{"formula": "In2O3 in the amorphous state", "case": "O atom (bonded to 3 In; 3.62 Å from the defect) at an O vacancy holding one H (charge -1; as H on metal; the missing O was bonded to 3 In; nearest metals In at 1.8 Å, In at 1.9 Å, In at 2.2 Å, In at 3.5 Å and In at 3.5 Å)", "xc": "LAK on r2SCAN geometries", "remark": "such values missed their lab check; a learned potential made the glass; it may ionize in a larger cell; metals trap two of the electrons, and in HSE06 such forms are almost never as stable as charge +1; the sign means little, as η is near 1", "¹⁷O QCC (C_Q) [MHz]": 3.82}
{"formula": "reaction [WO(O2)2(OH)(H2O)]⁻(aq) ⇌ [WO(O2)2(OH)2]²⁻(aq) + H⁺(aq)", "case": "ligand, in any protonation state: peroxide", "xc": "DLPNO-CCSD(T)/CBS//B3LYP-D4 plus ωB97M-V/SMD solvation with no outer waters and a literature proton hydration energy", "remark": "the same calculation in ωB97M-V/SMD missed its lab check; the method's mean absolute error on like measurements is 4.4 log units", "pK_a at 25 °C": 15.1}
{"formula": "m-hafnium dioxide", "case": "interstitial H atom, M_tot = 1 μ_B at q = 0, M_tot = 0 μ_B at q = -1", "xc": "DFT (r2SCAN)", "remark": "one charge is never the lowest (negative U); such values missed their lab check", "structural relaxation energy of the q = 0 state from the atomic positions of the q = -1 state [eV]": 1.49, "Huang–Rhys factor S for relaxation in charge state 0 from the geometry of charge state -1": 45, "effective vibrational energy ħΩ of the charge 0 state along the 0/-1 configuration coordinate [meV]": 29, "structural relaxation energy of the q = -1 state from the atomic positions of the q = 0 state [eV]": 1.91, "Huang–Rhys factor S for relaxation in charge state -1 from the geometry of charge state 0": 46, "effective vibrational energy ħΩ of the charge -1 state along the 0/-1 configuration coordinate [meV]": 38}
{"formula": "amorphous oxide with a metal composition of In:Ga:Zn = 1:3:2", "case": "In atom (bonded to 6 O at 2.08 to 2.25 Å), defect-free, melt-quenched sample 7", "xc": "LAK on r2SCAN geometries", "remark": "such values missed their lab check, which had only other elements; a learned potential made the glass", "quadrupole coupling constant C_Q of ¹¹⁵In [MHz]": 188}